compound; system; theory; remark; result
gaseous WO2Cl2; name: dichlorodioxotungsten; ωB97M-V//ωB97X-D3(BJ); -; "W 5d share of the extra electron's orbital in the relaxed anion 60 %; Cl 3p share of the extra electron's orbital in the relaxed anion 18 %; O 2p share of the extra electron's orbital in the relaxed anion 10 %; W 6s share of the extra electron's orbital in the relaxed anion 6 %; share of the extra electron's orbital in the relaxed anion that lies outside the free atoms' occupied shells 5 %; root-mean-square radius of the extra electron's orbital in the relaxed anion 1.7 Å"
gaseous WCl3Br; name: bromotrichlorotungsten; ωB97M-V//ωB97X-D3(BJ); -; "W 5d share of the extra electron's orbital in the relaxed anion 70 %; Cl 3p share of the extra electron's orbital in the relaxed anion 17 %; Br 4p share of the extra electron's orbital in the relaxed anion 7 %; share of the extra electron's orbital in the relaxed anion that lies outside the free atoms' occupied shells 4 %; root-mean-square radius of the extra electron's orbital in the relaxed anion 1.7 Å"
gaseous WOCl4(SMe2); name: tetrachloro(dimethyl sulfide)oxotungsten; ωB97M-V//ωB97X-D3(BJ); -; "W 5d share of the extra electron's orbital in the relaxed anion 68 %; Cl 3p share of the extra electron's orbital in the relaxed anion 28 %; root-mean-square radius of the extra electron's orbital in the relaxed anion 1.7 Å"
gaseous WCl2(NH2); name: amidodichlorotungsten; ωB97M-V//ωB97X-D3(BJ); a ground state's spin is unsure; "W 5d share of the extra electron's orbital in the relaxed anion 58 %; W 6s share of the extra electron's orbital in the relaxed anion 35 %; share of the extra electron's orbital in the relaxed anion that lies outside the free atoms' occupied shells 5 %; root-mean-square radius of the extra electron's orbital in the relaxed anion 2.0 Å"
gaseous W(iPr)F5; name: pentafluoro(isopropyl)tungsten; ωB97M-V//ωB97X-D3(BJ); -; "W 5d share of the extra electron's orbital in the relaxed anion 71 %; F 2p share of the extra electron's orbital in the relaxed anion 21 %; share of the extra electron's orbital in the relaxed anion that lies outside the free atoms' occupied shells 5 %; root-mean-square radius of the extra electron's orbital in the relaxed anion 1.4 Å"